Simulation summary

| compound | space group | case | functional | remark | result |
|---|---|---|---|---|---|
| β-Si3N4(0001) with 6.0 NH2/nm² and 6.0 NH/nm² | - | band of the antisymmetric C-H stretch of CH3 bonded to N (the higher in wavenumber of 2 such; 3 modes per cell) at the reacting site after the step N-H* + SiMe2(NMe2)2 → N-SiMe(NMe2)2* + CH4, 1.5 nm² cell | r2SCAN+rVV10 | not checked against measurements; the product may have lower forms | integrated IR absorption intensity per cell, polarised along the surface normal 2.5 km/mol |
| Si-doped 180° (100) domain wall (Si on the Hf site) in the polar orthorhombic Pca2_1 phase of HfO2 | - | with the tetragonal pattern kept and the polar layers in register, charge 0, defect at (0.5, 0, 0.5) of the non-polar parent's cell, one defect per 51 Å² of wall | PBEsol on r2SCAN+rVV10 geometries | not checked against measurements; the wall slides freely from some places; the fixed cell favours places midway through a step | trapping energy of the defect at the domain wall, positive if attractive 1.069 eV |
| Ta(NtBu)(NEt2)3 adsorbed on W(110), with half a layer of O in threefold hollows (2×1) | - | coverage 0.59 per nm², intact | vdW-DF2 | - | shortest bond length between an N atom of the adsorbate and an W atom of the surface 2.39 Å |
| acid-mediated hydrolysis of the silicon–fluorine bond by aqueous H3O⁺ on a halogen-etched silicon surface modeled as a SiH(SiH3)2–F cluster | - | 3 further explicit waters, etchant at 1 mol/L, associative path | ωB97M-V/SMD//B3LYP-D4 | this method missed its lab check; probably too high, as the hydronium must stay beside the bond | Gibbs free energy of association of the separated reactants into the reactant complex at 25 °C 34.1 kJ mol⁻¹; free energy ΔG of the reaction intermediate referenced to infinitely separated reactants (adduct, 25 °C) 57.4 kJ mol⁻¹; Gibbs free energy of TS2 (Si–F bond cleavage with 2 H transfers) relative to the separated reactants at 25 °C 87.1 kJ mol⁻¹; G(product complex) − G(separated reactants) at 25 °C 69.0 kJ mol⁻¹ |
| amorphous InGaZnO4 | - | Zn atom (bonded to 5 O; to 4 O without the defect; 2.71 Å from the defect) at interstitial H (charge +1; as a hydroxyl; nearest metals Zn at 2.2 Å, Zn at 2.4 Å, Zn at 2.7 Å, In at 2.7 Å and In at 2.9 Å) | HSE06 on r2SCAN geometries | such values missed their lab check; a learned potential made the glass | C_Q(⁶⁷Zn) -13.4 MHz |
| Si | Fd-3m | recoiling Si atom, bonded to 4 Si, 144-atom cell at 0 K, kicked along [-1 0.19 0], 47° from pointing at a bonded neighbour, on a line that passes 1.5 Å from the Si atom 4.3 Å ahead | r2SCAN molecular dynamics | - | max. PKA displacement (E_PKA = 22.6 eV) 5.66 Å; max. PKA displacement (E_PKA = 24.8 eV) 5.65 Å |
| Sn-doped CaTiO3 perovskite (1 Sn replacing Ti per 8 f.u.) | - | stress-free | HSE06 on r2SCAN+rVV10 geometries | not checked against measurements | formation energy relative to 0.875 perovskite CaTiO3 + 0.125 perovskite CaSnO3 20.8 meV per formula unit |
| Sr2PbGe2 | Cmmm | r2SCAN structure, axes a < c < b | r2SCAN meta-GGA | - | areal ballistic conductance for transport normal to the (001) plane 0.283 ×10¹⁵ S/m²; areal ballistic conductance for transport normal to the (100) plane 0.316 ×10¹⁵ S/m²; areal ballistic conductance for transport normal to the (010) plane 0.245 ×10¹⁵ S/m²; areal ballistic conductance for transport normal to the (110) plane 0.324 ×10¹⁵ S/m²; areal ballistic conductance for transport normal to the (101) plane 0.344 ×10¹⁵ S/m²; areal ballistic conductance for transport normal to the (011) plane 0.295 ×10¹⁵ S/m² |
| (100) surface of HfF4 | - | reaction Hf(C2H5)* + 3 F* → Hf vacancy + HfF3(C2H5)(g) at a top Hf atom (originally bonded to 6 F), 1.52 nm² cell | RPBE//r2SCAN+rVV10 | not checked against measurements | ΔE_des of the etch product 0.46 eV |
| gaseous Pt(PF3)3 | - | name: tris(trifluorophosphine)platinum | ωB97M-V//ωB97X-D3(BJ) | - | E(cation, optimized) − E(cation, neutral geometry) -1.39 eV; ΔE for anion relaxation from the neutral equilibrium structure -0.38 eV |
| SnHf | P213 | r2SCAN structure | r2SCAN + spin-orbit coupling | the lattice has imaginary phonons at 295 K in one or more functionals | ρλ at constant λ 16.4 ×10⁻¹⁶ Ω m² |
| amorphous indium gallium zinc oxide with an atomic ratio of In:Ga:Zn = 1:2:1 | - | O atom (neighbours Zn at 1.95 Å (which has 4 O), Zn at 1.97 Å (5 O), In at 2.11 Å (5 O), Zn at 2.13 Å (4 O); 2.52 Å from the defect) at interstitial H (charge 0; as unbonded H; nearest metals Zn at 2.3 Å, Ga at 2.5 Å, Zn at 2.7 Å, Ga at 2.7 Å and In at 2.7 Å) | r2SCAN meta-GGA | a learned potential made the glass; this form is never the stable one in HSE06 | s-projected atomic spin population (PAW sphere) 0.002 electrons; p-electron spin moment of the atom within its PAW sphere 0.042 electrons |
| reaction Co(Me-amd)2(g) + AlI3(g) → CoAl(s) + 2 CH3CN(g) + 2 HCN(g) + H2(g) + 3/2 I2(g) + 2 CH4(g) | - | Me-amd: N,N'-dimethylacetamidinate | r2SCAN+rVV10//rev-vdW-DF2 | this method missed its lab check, putting depositions too far uphill | E_elec(products) − E_elec(reactants) 4.91 eV; free energy of reaction, ΔGr, at 200 °C and a partial pressure of 1 bar for each gas 0.07 eV; free energy of reaction, ΔGr, at 300 °C and a partial pressure of 1 bar for each gas -0.80 eV; free energy of reaction, ΔGr, at 400 °C and a partial pressure of 1 bar for each gas -1.66 eV |
| single Pd atom on freestanding 1T-PtSe2 monolayer with one Se vacancy in the top Se layer | - | where it lands from above | r2SCAN+rVV10 | this method missed its lab check | height above the mid-plane of the sheet 1.40 Å |
| amorphous Al2O3 | - | reaction Al-O + H2S → Al-SH + H-O of one molecule with one Al-O bond, at one 1.88 Å bond picked for a low transition state and for a low product, with the attacked Al bonded to 5 O, and the leaving O to 3 Al at angles of 94° and 131° to the bond | rev-vdW-DF2 on r2SCAN+rVV10 geometries | barely checked against measurements; a learned potential made the glass; other bonds change too; probably about 0.2 eV too low, to judge by coupled cluster on molecules; the search is unsure in glasses with a metal; the attacked bond doesn't fully break; a higher saddle may lie on the way | relative TS energy ΔETS (w.r.t. the gas-phase reactant and guest-free glass) 0.96 eV; barrier to reaction from the molecule's energetically most favourable state beside the bond 0.33 eV |
| cubic diamond (C) | - | O-vacancy complex (V_C–O_C), charge 0, spin 1, about C3v symmetry, nucleus: O with 3 C at 1.53 Å, part of the defect, 2.73 Å from the atom with the most spin | r2SCAN on HSE06 geometries | in a test radical the isotropic part was over 25% off the all-electron value | ¹⁷O hyperfine coupling (Axx + Ayy + Azz)/3 18.0 MHz; anisotropic ¹⁷O hyperfine coupling constant b (A∥ = a + 2b) -0.40 MHz |
| adsorbate-free Rh(111) | - | C atom (bonded to 2 H and O, and to Rh of the surface) of intact adsorbed HCHO, coverage 1.01 per nm² | r2SCAN on r2SCAN+rVV10 geometries | - | initial-state Bader charge of C (no core hole) 0.41 e; atoms-in-molecules (AIM) charge on C with the core vacancy present and its charge counted -0.50 e; number of electrons gained by the adsorbate on core-hole formation from Bader analysis, which overestimates the charge transfer 0.84 |
| amorphous indium gallium zinc oxide with an atomic ratio of In:Ga:Zn = 2:1:2 | - | In atom (neighbours O at 2.04, 2.07, 2.09, 2.13 and 2.39 Å; nearest metal Zn at 3.04 Å; 4.72 Å from the defect) at an O vacancy (charge +1; the missing O was bonded to 1 In and 2 Ga; nearest metals Ga at 1.6 Å, Ga at 2.0 Å, In at 2.5 Å, Zn at 3.4 Å and Zn at 3.5 Å) | r2SCAN meta-GGA | not checked against measurements; a learned potential made the glass; the structure isn't a minimum in HSE06; it may ionize in a larger cell; this method's Ga and In couplings were 30 to 70% too small in two measured radicals; the isotropic part lacks core polarization; this form is never the stable one in HSE06 | ¹¹⁵In isotropic hyperfine coupling constant 44.6 MHz; ¹¹⁵In A-tensor principal value (smallest by absolute value) 43.6 MHz; A_mid(¹¹⁵In) (hyperfine principal value of intermediate magnitude) 43.9 MHz; principal value of A(¹¹⁵In) with the largest magnitude 46.3 MHz |
| splitting of chemisorbed CH3CCH into adsorbed CH3CC and a hydrogen adatom on Al-terminated RuAl(100) | - | - | harmonic transition-state theory on r2SCAN+rVV10//rev-vdW-DF2 | the same calculation in rev-vdW-DF2 missed its lab check on barriers | log10 of the site-normalized backward rate constant in s⁻¹ at unit coverages, 300 °C 10.2; log10 of the reactive sticking coefficient at 300 °C 0.0 |
| gaseous SiHF | - | name: fluorosilylene | PBE0-D3(BJ)//ωB97X-D3(BJ) | this method's mean absolute error is over its lab check's limit | adiabatic electron affinity 0.88 eV |
| gaseous CoOCl | - | name: chlorooxocobalt | ωB97M-V//ωB97X-D3(BJ) | - | GS spin multiplicity 5 |
| rutile-type TiO2 incorporating 1 Be on the Ti sublattice and 1 Be in the interstices per 16 formula units | - | lowest arrangement found, stress-free, space group C2/m, the ideal rutile cell's axes a ≤ b, single domain at 0 K and fixed strain | GGA-PBEsol | the same calculation in r2SCAN+rVV10 missed its lab check; the rutile cell is partly reconstructed; the rutile cell can't hold a distortion that may lower it; undoped rutile TiO2 comes out much too soft | avg. static dielectric constant κ 212; εs along a 88.5; static relative permittivity along the b axis 181; c-axis static κ 366 |
| reaction Ru(acac)3(g) + 9 (CH3)2NNH2(g) → Ru(s) + 9 CH3NCH2(g) + 9 HCN(g) + 6 CO(g) + 39/2 H2(g) | - | acac: acetylacetonate | ωB97M(2) with measured sublimation enthalpies | the same calculation in ωB97M-V missed its lab check | enthalpy of reaction at 298 K 17.48 eV |
| α-quartz SiO2 | - | interstitial N (N_i), in its lowest form at each charge | r2SCAN meta-GGA | not checked against measurements | Ω_rel for q = -1 with EF at the valence-band maximum -0.7 Å^3; relaxation volume in charge state -1 with the Fermi level at the conduction band minimum -15.6 Å^3; linear strain dependence of the formation energy under in-plane biaxial tension on (001), defect charge -1, Fermi level pinned at the valence band edge -31 meV/%; strain derivative of the defect formation energy for uniaxial stress along [100] (tensile strain positive), charge state -1, EF at the VBM, minimum over defect orientations -67 meV/%; formation energy change per unit tensile strain under [100] uniaxial stress, highest value over orientations, q = -1, EF at the valence band maximum 18 meV/% |